Simulation summary

| Crystal | Space group | Theory | Density-of-states mass of conduction electrons [m0] | Effective density of states in the conduction band at 300 K [cm⁻³] | Energy separation to the next conduction band [eV] | Effective hole mass [m0] | Hole density-of-states effective mass [m0] | VB effective density of states at 300 K [cm⁻³] |
|---|---|---|---|---|---|---|---|---|
| monoclinic Li2 Rb2 S4 Zr1 | C2/m | DFT (r2SCAN) | 1.8 | 5.9e+19 | 1.21 | 1.0 | 2.3 | 8.5e+19 |